## h-BN (P6_3/mmc), As_i
r2SCAN+rVV10 with HSE06 band edges results
zero-phonon line energy E_ZPL for capture of a hole by the defect with charge -1: 3.21 eV
lattice relaxation energy for hole capture by the -1 charge state: 0.69 eV
avg. phonon energy (h⁺ capture at q = -1): 95 meV
lower bound on the Huang–Rhys factor S for hole capture in charge state -1: 7.2
classical barrier height Eb for nonradiative h⁺ capture at q = -1: 2.31 eV
vertical emission energy for radiative hole capture by the -1 state: 2.52 eV

## SrTiO3 (Imma), N on O's site, site 8g at 0.25 0.51 0.25
r2SCAN with HSE06 band edges results
remark: further charges may be stable; By its imaginary polar vibration the perfect crystal would distort at 0 K, and these numbers are for the undistorted form
zero-phonon transition energy for electron capture by the q = 0 defect: 1.99 eV
reorganisation energy λ for electron capture by a centre of charge 0: 1.04 eV
average vibrational quantum for electron capture by a centre of charge 0: 62 meV
lower bound to the Huang-Rhys S factor for electron capture at a centre in charge state 0: 16.8
classical ΔEb for nonradiative electron capture at charge 0: 0.21 eV
luminescence band maximum for radiative capture of an electron by the defect with charge 0: 0.95 eV